First-principles data

## ZrGa15Bi8P8 (C2)
HSE06 results
calculated E_g: 0.3 eV